| Formula | Space group | Case | Theory | Remark | Result |
|---|---|---|---|---|---|
| L12 Fe3Pt | Pm-3m | Au substituting for Pt, 1 in 8 | hybrid DFT (HSE06) | doubtful: it includes the strain energy of another functional's geometry | substitutional energy 0.0 eV |
| (010) BaAu2SnS4 surface | I222 | thickness t = 11.5 Å | hybrid DFT (HSE06) | - | theoretical energy band gap 2.5 eV |
| Ti4InSnC2 | P-6m2 | point defect Al_In, 1 out of 4 | DFT (r2SCAN) | - | a-axis lattice constant 3.141 Å; unit cell dimension c 13.86 Å; mean dopant–neighbour distance over the 12 closest atoms 3.057 Å; change in cell volume per atom -0.948 % |
| TaNbW2S8 | P-6m2 | point defect V_W^0, calculated in a cell of 48 atoms | DFT (r2SCAN) | - | electronic density of states near the Fermi level (within about 0.4 eV) 0.474 states/eV per atom |
| NbW4Mo | C2/m | (100) surface, 3.9 Å film | hybrid DFT (HSE06) | - | electronic density of states near the Fermi level (within about 0.2 eV) 0.677 states/eV per atom |
| SrLa2InN | P4/mmm | point defect V_Sr^0, 30-atom cell, μ_i = μ_i(pure element) | DFT (r2SCAN) | - | formation enthalpy 1.9 eV |
| ZrWN2 | P-6 | point defect Hf_Zr (3-fold site), x_Hf = 11.1% | DFT (r2SCAN) | - | electronic density of states near the Fermi level (within about 0.4 eV) 0.154 states/eV per atom |
| (100) Pd3In2As surface | Cmc2_1 | thickness t = 17.4 Å | DFT (r2SCAN) | doubtful: the cells may differ in a second way, such as a distortion that only some of them made, so their differences needn't come from the stated change | WF 4.2 eV |
| Co2NiCu3 | P3m1 | Ga substituting for Ni (next to 6 Cu and 6 Ni), 25% Ga | DFT-PBEsol | - | electronic density of states near the Fermi level (within about 0.4 eV) 0.850 states/eV per atom; spin polarization around the Fermi energy -54.44 %; net spin magnetisation per cell 14.31 Bohr magnetons; largest single-site spin moment (m_max) 1.670 Bohr magnetons |
| NiAs-type titanium monoselenide | - | point defect Ga_Ti, 1 out of 18 | hybrid DFT (HSE06) | - | substitutional energy 3.1 eV |
| In3Ga3P4As2 | P1 | - | DFT (r2SCAN) | - | a-axis lattice constant 4.058 Å; b lattice parameter 8.159 Å; unit cell dimension c 9.114 Å |
| (100) Mg2Zn3Te5 surface | I-4m2 | thickness t = 4.4 Å | PET-OMat-S (machine-learned potential) | - | surface energy γ 0.2 J/m^2 |